First-principles data

r2SCAN run on monoclinic ordered Hf0.5Zr2.5N2 [Pm] finished: mean distance from Hf to its 3 nearest neighbours = 2.262 Å, mean distance from Zr to its 3 nearest neighbours = 2.298 Å
r2SCAN run on monoclinic Hf7TiC5 [Cm] finished: mean distance from Hf to its 3 nearest neighbours = 2.264 Å, mean distance from Ti to its 3 nearest neighbours = 2.177 Å